Calculated properties

WSiC2 (P3m1), P substituting for C (next to 3 Si and 1 W), 25% P by DFT (PBEsol) -> near-Fermi-level density of states (DOS, window half-width ≈ 0.4 eV) 0.432 states/eV per atom
HfTa2Nb3N6 (Pm) by r2SCAN meta-GGA -> near-Fermi-level density of states (DOS, window half-width ≈ 0.4 eV) 0.269 states/eV per atom
WTaS$_{3}$Se, Se-site Br ($\mathrm{Br_{Se}}$) in a sheet, 16.7% Br-doped by DFT (PBEsol) -> near-Fermi-level density of states (DOS, window half-width ≈ 0.4 eV) 0.404 states/eV per atom
GaPdLiCl$_{6}$ (P-31c), Ga-site Si ($\mathrm{Si_{Ga}}$), 1 out of 4 by vdW-DF -> near-Fermi-level density of states (DOS, window half-width ≈ 0.4 eV) 0.489 states/eV per atom